{"formula": "Si(111), with one H on each top Si atom", "case": "etch step (*Si)2SiI2 + I(g) → (*Si)SiI3 + *Si• (I• breaking the Si-Si back bond; once the site has reacted with 1 HI), 1.15 nm² cell", "xc": "HSE06-D3(BJ)//r2SCAN+rVV10 with a ωB97M-V cluster correction", "remark": "not checked against measurements; without the halogen atom's spin-orbit coupling", "E_ads of the reactant prior to reaction (more negative = stronger binding) [eV]": -0.50}
{"formula": "In-Ga-O in the amorphous phase (In:Ga at. ratio 1:2)", "case": "Ga atom (bonded to 5 O at 1.86 to 2.03 Å), sample 8, generated by quenching, no defect introduced", "xc": "r2SCAN with semicore states", "remark": "such values missed their lab check; a learned potential made the glass; the sign means little, as η is near 1", "C_Q (e²qQ/h) of ⁷¹Ga [MHz]": 14.4}